Q: What does HSE06-D3(BJ)//r2SCAN+rVV10 give for the etch step (*O)2Si(OH)2 + H2O(g) → (*O)Si(OH)3 + *OH (H2O breaking the Si-O back bond; once the site has reacted with 1 H2O) on amorphous SiO2 with 1.4 free OH per nm² (at the Si that starts bonded to O at 1.61, O at 1.63, O at 1.63 and O at 1.64 Å, whose 1.61 Å bond breaks, 1.45 nm² cell) (remark: not checked against measurements; one patch of a glass that a learned potential made; one site of one small amorphous model; the surface is metastable, as it has a lower form)?
A: The initial-state adsorption energy E$_{ad}$ (negative for binding) is -0.69 eV, the reaction energy from separated reactants to product is -0.37 eV and the product energy relative to the separated reactants at the best site found is -0.68 eV.

Task: estimate the RPBE//r2SCAN+rVV10 result for the etch step (*N)2SiF2 + CF4(g) → (*N)SiF3 + *N(CF3) (CF4 breaking the Si-N back bond; once the site has reacted with 1 HF; the site also has a dative bond to *NH2) on β-Si3N4(0001) with 6.0 F and 6.0 NH per nm² (1.50 nm² cell) (remark: not checked against measurements).
Answer: initial-state adsorption energy E$_{ad}$ (negative for binding) 0.18 eV and reaction energy from separated reactants to product 1.58 eV